DFT results

| compound | system | theory | remark | activation barrier (from the adsorbed state) [eV] | transition-state energy (relative to the separated reactants) [eV] |
|---|---|---|---|---|---|
| bare silicon (001) wafer surface, 2×1 reconstructed | reaction GeH4(g) → GeH3* + H* (dissociative adsorption) at neighbouring atoms of two dimers in one row (bare Si and bare Si), 2.36 nm² simulation cell | rev-vdW-DF2//r²SCAN+rVV10 | r2SCAN+rVV10 missed its lab check on barriers | 0.31 | -0.09 |